Simulation summary

## aqueous oxidation of the Si-Si bond of SiF3-SiH2BH3⁻ (a cluster model of boron-doped silicon) by HO2⁻, 3 additional explicit water molecules, 1 M etchant, stepwise oxidation
r2SCAN-D4/SMD//B3LYP-D4 results
remark: this method missed its lab check; continuum solvation is poor at so high a charge
Δ‡G at 25 °C (greatest increase from the reactants or any preceding local minimum): 25.5 kJ mol⁻¹
log10(k_Eyring/s⁻¹) per bond at 25 °C with 1 mol/L etchant: 8.3

## Si nitride Si-N scission by HF (Si(NH2)2(OH)-NHSiH3 cluster, aqueous phase), associative pathway, 6 additional explicit waters, etchant concentration 1 mol/L
ωB97M-V/C-PCM//B3LYP-D4 results
remark: this method missed its lab check; probably overstates the barrier, as another protonated group would leave first; ωB97M-V's Si-N barriers are far below those from measured etch rates
Δ‡G at 25 °C (greatest increase from the reactants or any preceding local minimum): 38.2 kJ mol⁻¹
log10(k_Eyring/s⁻¹) per bond at 25 °C with 1 mol/L etchant: 6.1